Computed values

amorphous InGaZnO4 (a-InGaZnO4), O atom (bonded to 1 In and 2 Ga; 2.77 Å from the defect) at an O vacancy (charge 0; the missing O was bonded to 3 In and 1 Ga; nearest metals In at 1.7 Å, In at 2.2 Å, Ga at 2.2 Å, In at 2.3 Å and Ga at 3.5 Å) | LAK on r2SCAN geometries (remark: such values missed their lab check; a learned potential made the glass; it may ionize in a larger cell; the sign means little, as η is near 1) | C_Q(¹⁷O) -4.12 MHz
amorphous SiO2 (densified), one CH4 molecule, at one supercell's bottleneck, ringed by 10 Si and 10 O atoms and centred 2.04 Å from the nearest atom of the empty host, with a closest H–O contact of 2.18 Å | rev-vdW-DF2 on r2SCAN+rVV10 geometries (remark: not checked against measurements; the glass is a bond-switching model) | permeation activation energy EP (maximum along the most favorable pathway through the glass, measured from the free gas) 2.21 eV | energy barrier for diffusion along the easiest path through the glass (highest point minus lowest-energy site) 2.32 eV